Computed values

Task: estimate the r²SCAN molecular dynamics result for one impact of a neutral 15 eV He atom on clean (100) surface of tungsten (incident along the normal, on a line that passes 1.45 Å from W at the top and 1.70 Å from W at the top, slab at 0 K, depths below the host's highest atom, negative above it) (remark: one trajectory, not a mean).
Answer: kinetic energy of the slab (at 89.4 fs) 1.07 eV

Task: estimate the r²SCAN molecular dynamics result for one impact of a neutral 6.8 eV Xe atom on clean (111) surface of platinum (incident at 30° from the normal, on a line that passes 1.27 Å from Pt at the top and 1.59 Å from Pt at the top, slab at 0 K, depths below the host's highest atom, negative above it) (remark: one trajectory, not a mean).
Answer: kinetic energy of the slab (at 378.9 fs) 2.14 eV